DFT results

| Formula | Space group | System | Theory | Remark | Result |
|---|---|---|---|---|---|
| Er2NiRhSb2 | P-4m2, No. 115 | (113)-oriented surface, non-spin-polarized | r²SCAN+rVV10 | - | vacuum work function 3.84 eV |
| LiMgBeInTe4 | I-4 | - | r²SCAN+rVV10 | - | G 17 GPa; modulus of elasticity in tension 44 GPa |
| InGa2N3 | Cmc21 | - | HSE | - | theoretical band gap E_g 1.99 eV |
| manganese monogermanide | P6_3/mmc, No. 194 | (10-10)-oriented surface, slab: large | RPBE | - | DFT-RPBE adsorption energy E_ads of H -0.20 eV; DFT-RPBE adsorption energy E_ads of N 0.57 eV; RPBE adsorption energy of H relative to that of N -0.77 eV |
| NbIr2 | I4/mmm | no spin | r²SCAN | - | V/N 15.3 A^3/atom |
| Yb4Al2Sb2Se3 | R-3m, No. 166 | neutral V_{Se} defect, Se-rich conditions | r²SCAN | - | energy of formation 5.28 eV |
| TbFeSi | P4/nmm | (001) surface | r²SCAN | - | surface energy per unit area 0.81 J m-2 |
| Ge3N4 | P31c | - | r²SCAN | - | energy of the self-trapped hole level above the valence band maximum 0.92 eV; E_ST (hole) 0.27 eV |
| V3Ge5As | C2, No. 5 | - | r²SCAN | the magnetic order is undecided | total magnetic moment per atom 0.21 Bohr magnetons per atom |
| Ti2CO | I4_1/amd, No. 141 | - | r²SCAN | - | bulk elastic modulus 239 GPa |
| TlSeIO6 | P1, No. 1 | - | a learned potential, on a structure that the potential relaxed and DFT didn't | - | volume after relaxation with a machine-learning interatomic potential instead of DFT 14.78 A^3/atom; energy of formation ΔE_f from a machine-learned interatomic potential at the geometry optimized with that potential rather than DFT -0.605 eV per atom; MLIP energy above competing phases (MLIP-relaxed structure, no DFT relaxation) 56 meV atom⁻¹ |
| β-W-type Nb3In | - | (100)-oriented surface | r²SCAN | - | surface energy per unit area 1.98 J m-2 |